1. CuAu-ordered Ga0.5Al0.5As, Bi replacing Ga (Bi_Ga), an ordered alloy: hybrid DFT (HSE06) distance between Bi and its nearest neighbor As in the +2 charge state 2.66 angstrom, off-centre displacement of the Bi atom at charge +2 0.01 angstrom, distance between Bi and its nearest neighbor As in the +1 charge state 2.72 angstrom, off-centre displacement of the Bi atom at charge +1 0.02 angstrom, distance between Bi and its nearest neighbor As in the 0 charge state 2.76 angstrom, off-centre displacement of the Bi atom at charge 0 0.09 angstrom